First-principles data

1. cubic Ru1 Te1 Zr1 (space group F-43m), +0.8% uniaxial strain along [111]: N12 volume per atom 20.1 Å3/atom
2. monoclinic Cd3 Hg1 S1 Se3 (space group Pm): r2SCAN-L hole effective mass (harmonic mean over directions) 0.186 m_e, energy relative to the composition-weighted average of Cd4SSe3 and Hg4SSe3 in their Pm forms 5.640 meV/atom
3. ZrV2CN2 (space group Imm2): r2SCAN meta-GGA electronic DOS in a window of about ±0.2 eV centered on the Fermi energy 0.570 states/eV per atom, Drude plasma energy ħω_p averaged over directions 4.663 eV, product of resistivity and electron mean free path, averaged over directions 9.273 10⁻¹⁶ Ω m²
4. monoclinic Br4 In1 Na2 Tl1 (space group P2/m), -3% uniaxial strain along [100]: DFT (PBEsol) lowest Γ-point phonon frequency excluding acoustic modes (imaginary reported as negative) 24.87 cm⁻¹